SrNb2O4 [Pbcm, orthorhombic] was studied in derived from AMSET without the carriers' screening of phonons (r2SCAN's bands fitted to HSE06's, with spin-orbit coupling), and from the phonons' Boltzmann equation (r2SCAN), where its dimensionless figure of merit at 600 K, optimized over hole concentration, with the phonon thermal conductivity scaled from 300 K equals 0.020.
Within derived from AMSET without the carriers' screening of phonons (r2SCAN's bands fitted to HSE06's, with spin-orbit coupling), and from the phonons' Boltzmann equation (r2SCAN+rVV10), Hg4As3P5 [P1, triclinic] is found to have a dimensionless figure of merit at 600 K, optimized over hole concentration, with the phonon thermal conductivity scaled from 300 K of 0.8.
Within derived from AMSET without the carriers' screening of phonons (r2SCAN's bands fitted to HSE06's, with spin-orbit coupling), and from the phonons' Boltzmann equation (r2SCAN+rVV10), CuAuGaAlTe4 [I-4, tetragonal] (temperature: 600, bands: hse06, carriers: holes, doping: 19) is found to have a dimensionless figure of merit at 600 K, optimized over hole concentration, with the phonon thermal conductivity scaled from 300 K of 1.03.
Cu2ZnGeTeS3 [Cm] was studied in derived from AMSET without the carriers' screening of phonons (r2SCAN's bands fitted to HSE06's, with spin-orbit coupling), and from the phonons' Boltzmann equation (r2SCAN), where its dimensionless figure of merit at 600 K, optimized over hole concentration, with the phonon thermal conductivity scaled from 300 K equals 0.36.
Within derived from AMSET without the carriers' screening of phonons (r2SCAN's bands fitted to HSE06's, with spin-orbit coupling), and from the phonons' Boltzmann equation (r2SCAN), SnWO4 [Pnna] is found to have a dimensionless figure of merit at 600 K, optimized over hole concentration, with the phonon thermal conductivity scaled from 300 K of 0.18.
Within derived from AMSET without the carriers' screening of phonons (r2SCAN's bands fitted to HSE06's, with spin-orbit coupling), and from the phonons' Boltzmann equation (r2SCAN+rVV10), TlCu2TaTe4 [C2, monoclinic] (temperature: 600, bands: hse06, carriers: holes, doping: 19) is found to have a dimensionless figure of merit at 600 K, optimized over hole concentration, with the phonon thermal conductivity scaled from 300 K of 1.02.
ScAsTe3 [C2/m] (temperature: 300) was studied in derived from AMSET without the carriers' screening of phonons (r2SCAN's bands fitted to HSE06's, with spin-orbit coupling), and from the phonons' Boltzmann equation (r2SCAN+rVV10), where its dimensionless figure of merit at 600 K, optimized over hole concentration, with the phonon thermal conductivity scaled from 300 K equals 0.49.
Within derived from AMSET without the carriers' screening of phonons (r2SCAN's bands fitted to HSE06's, with spin-orbit coupling), and from the phonons' Boltzmann equation (r2SCAN+rVV10), Ba3CeSe7 [Imm2, orthorhombic] is found to have a dimensionless figure of merit at 600 K, optimized over hole concentration, with the phonon thermal conductivity scaled from 300 K of 0.13.
Ag2InAlTe4 [I-4, tetragonal] (temperature: 300) was studied in derived from AMSET without the carriers' screening of phonons (r2SCAN's bands fitted to HSE06's, with spin-orbit coupling), and from the phonons' Boltzmann equation (r2SCAN), where its dimensionless figure of merit at 600 K, optimized over hole concentration, with the phonon thermal conductivity scaled from 300 K equals 0.77.
Within derived from AMSET without the carriers' screening of phonons (r2SCAN's bands fitted to HSE06's, with spin-orbit coupling), and from the phonons' Boltzmann equation (r2SCAN+rVV10), CdBr [P63/mmc, hexagonal] (temperature: 300) is found to have a dimensionless figure of merit at 600 K, optimized over hole concentration, with the phonon thermal conductivity scaled from 300 K of 0.31.
InS [Pbca, orthorhombic] (temperature: 300) was studied in derived from AMSET without the carriers' screening of phonons (r2SCAN's bands fitted to HSE06's, with spin-orbit coupling), and from the phonons' Boltzmann equation (r2SCAN), where its dimensionless figure of merit at 600 K, optimized over hole concentration, with the phonon thermal conductivity scaled from 300 K equals 0.080.
Cu3Au3Ta2Te8 [R3m, rhombohedral] (temperature: 300) was studied in derived from AMSET without the carriers' screening of phonons (r2SCAN's bands fitted to HSE06's, with spin-orbit coupling), and from the phonons' Boltzmann equation (r2SCAN), where its dimensionless figure of merit at 600 K, optimized over hole concentration, with the phonon thermal conductivity scaled from 300 K equals 1.22.
CuAu3Ga2Al2Te8 [P-4, tetragonal] (temperature: 600, bands: hse06, carriers: holes, doping: 19) was studied in derived from AMSET without the carriers' screening of phonons (r2SCAN's bands fitted to HSE06's, with spin-orbit coupling), and from the phonons' Boltzmann equation (r2SCAN+rVV10), where its dimensionless figure of merit at 600 K, optimized over hole concentration, with the phonon thermal conductivity scaled from 300 K equals 2.27.
Within derived from AMSET without the carriers' screening of phonons (r2SCAN's bands fitted to HSE06's, with spin-orbit coupling), and from the phonons' Boltzmann equation (r2SCAN), ZnInON [Pca21] is found to have a dimensionless figure of merit at 600 K, optimized over hole concentration, with the phonon thermal conductivity scaled from 300 K of 0.040.
Cd2AuGaTe4 [I-42m] (temperature: 600, bands: hse06, carriers: holes, doping: 19) was studied in derived from AMSET without the carriers' screening of phonons (r2SCAN's bands fitted to HSE06's, with spin-orbit coupling), and from the phonons' Boltzmann equation (r2SCAN+rVV10), where its dimensionless figure of merit at 600 K, optimized over hole concentration, with the phonon thermal conductivity scaled from 300 K equals 1.32.
Within derived from AMSET without the carriers' screening of phonons (r2SCAN's bands fitted to HSE06's, with spin-orbit coupling), and from the phonons' Boltzmann equation (r2SCAN+rVV10), CdAlSbTe [R3m, rhombohedral] is found to have a dimensionless figure of merit at 600 K, optimized over hole concentration, with the phonon thermal conductivity scaled from 300 K of 0.22.
Within derived from AMSET without the carriers' screening of phonons (r2SCAN's bands fitted to HSE06's, with spin-orbit coupling), and from the phonons' Boltzmann equation (r2SCAN+rVV10), SrPb4Se5 [I4/m, tetragonal] (temperature: 600, bands: hse06, carriers: holes, doping: 19) is found to have a dimensionless figure of merit at 600 K, optimized over hole concentration, with the phonon thermal conductivity scaled from 300 K of 0.99.
Within derived from AMSET without the carriers' screening of phonons (r2SCAN's bands fitted to HSE06's, with spin-orbit coupling), and from the phonons' Boltzmann equation (r2SCAN+rVV10), TlPb4LaSe6 [I41/amd] (temperature: 300) is found to have a dimensionless figure of merit at 600 K, optimized over hole concentration, with the phonon thermal conductivity scaled from 300 K of 0.44.
CuAu-ordered CuInS2 [P-4m2, tetragonal] was studied in derived from AMSET without the carriers' screening of phonons (r2SCAN's bands fitted to HSE06's, with spin-orbit coupling), and from the phonons' Boltzmann equation (r2SCAN), where its dimensionless figure of merit at 600 K, optimized over hole concentration, with the phonon thermal conductivity scaled from 300 K equals 0.37.
Tl2GeTe3 [P21/c] (temperature: 600, bands: hse06, carriers: holes, doping: 19) was studied in derived from AMSET without the carriers' screening of phonons (r2SCAN's bands fitted to HSE06's, with spin-orbit coupling), and from the phonons' Boltzmann equation (r2SCAN+rVV10), where its dimensionless figure of merit at 600 K, optimized over hole concentration, with the phonon thermal conductivity scaled from 300 K equals 1.21.
Within derived from AMSET without the carriers' screening of phonons (r2SCAN's bands fitted to HSE06's, with spin-orbit coupling), and from the phonons' Boltzmann equation (r2SCAN), Ca6Sn2NF [Fm-3m, cubic] is found to have a dimensionless figure of merit at 600 K, optimized over hole concentration, with the phonon thermal conductivity scaled from 300 K of 0.4.
Lu2Sc2C3 [I213] (temperature: 600, bands: hse06, carriers: holes, doping: 19) was studied in derived from AMSET without the carriers' screening of phonons (r2SCAN's bands fitted to HSE06's, with spin-orbit coupling), and from the phonons' Boltzmann equation (r2SCAN), where its dimensionless figure of merit at 600 K, optimized over hole concentration, with the phonon thermal conductivity scaled from 300 K equals 0.38.
Within derived from AMSET without the carriers' screening of phonons (r2SCAN's bands fitted to HSE06's, with spin-orbit coupling), and from the phonons' Boltzmann equation (r2SCAN), Ag2ZnSiTe4 [I-42m, tetragonal] (temperature: 600, bands: hse06, carriers: holes, doping: 19) is found to have a dimensionless figure of merit at 600 K, optimized over hole concentration, with the phonon thermal conductivity scaled from 300 K of 0.67.
Within derived from AMSET without the carriers' screening of phonons (r2SCAN's bands fitted to HSE06's, with spin-orbit coupling), and from the phonons' Boltzmann equation (r2SCAN), IrZnIn2 [P42/mnm, tetragonal] (temperature: 300) is found to have a dimensionless figure of merit at 600 K, optimized over hole concentration, with the phonon thermal conductivity scaled from 300 K of 0.94.